Calculated properties

Task: estimate the r2SCAN+rVV10 result for monoclinic C₁₃H₁₄Cl₂N₂Pb [P2₁/m].
Answer: formation energy -0.17 eV/atom

Q: What does r2SCAN+rVV10 give for rhombohedral P₂Pb₂Sr [R-3m]?
A: The volume is 28.3 Å³/atom.

Task: estimate the r2SCAN+U result for a random alloy of GdVₓGa₁₋ₓO₃ (x = 0.75) [Pnma].
Answer: volume 11.5 Å³/atom

Task: estimate the r2SCAN+rVV10 result for the (10-1) surface of monoclinic As₂BaGa₂ [P2₁/c] (Ga termination above BaGaAs₂).
Answer: outer atoms move out from slab middle (Ga) -0.57 Å

Q: What does r2SCAN with HSE06 band edges give for a Ni_Zn center in rhombohedral ordered ZnSe₀.₂₅S₀.₇₅ [R3m] (site 3a at 0 0 0, in the growth that favours it most)?
A: The formation energy with Fermi level in mid gap is 0.28 eV.

Q: What does HSE06 give for interstitial Au diffusion in wurtzite beryllium oxide (-1 charge state) (remark: In r2SCAN a form with the displaced host atom further from the guest, or the host further rearranged, lies up to 0.3 eV below the lowest compact form)?
A: The migration barrier (within the (0 0 1) plane) is 1.28 eV.

Q: What does r2SCAN+rVV10 give for the (011) surface of monoclinic As₂Ba₆NP [P2₁/c] (half a layer of Ba termination above BaAs, from the bulk band edges)?
A: The electron affinity is 1.53 eV.

Q: What does r2SCAN give for the (101) surface of tetragonal AgFSSr [P4/nmm] (Sr termination above AgF, from the bulk band edges)?
A: The electron affinity is 1.79 eV.

Q: What does r2SCAN give for the (0001) surface of Zr5Sn3N [P63/mcm] (ending in half a plane of Zr2N over Zr3Sn3)?
A: The surface energy is 1.55 J/m2.

Q: What does HSE06 give for a Fᵢ center in wurtzite gallium nitride (remark: F_i can rearrange into a lower defect)?
A: The metastable transition level above valence band (+1/0) is 0.78 eV, the metastable transition level below conduction band (+1/0) is 2.42 eV, the metastable transition level above valence band (0/-1) is 0.67 eV and the metastable transition level below conduction band (0/-1) is 2.52 eV.

Q: What does r2SCAN+rVV10 with HSE06 band edges give for a Cdᵢ center in orthorhombic ordered Hg₀.₅Cd₀.₅Te [Pmn2₁] (remark: further charges may be stable)?
A: The zero phonon line (hole capture at charge +1) is 0.45 eV, the relaxation energy (hole capture at charge +1) is 0.04 eV, the emission peak if radiative (hole capture at charge +1) is 0.41 eV and the emission width at 300 K (hole capture at charge +1) is 0.11 eV.

Task: estimate the r2SCAN result for the (10-10) surface of Mn3Ni [P63/mmc] (ending in MnNi over 2 Mn).
Answer: work function 4.55 eV